Q: What does HSE06 on r2SCAN geometries give for an O atom (bonded to 2 In and 2 Zn; 3.22 Å from the defect) at an O vacancy holding one H (charge +1; as H on metal; the missing O was bonded to 2 In and 1 Zn; nearest metals In at 1.7 Å, In at 2.4 Å, Ga at 3.1 Å, Zn at 3.3 Å and In at 3.6 Å) in InGaZnO$_4$ (amorphous, low density, 4.75 g/cm³) (remark: such values missed their lab check; a learned potential made the glass)?
A: The quadrupole coupling C_Q of ¹⁷O is 2.90 MHz.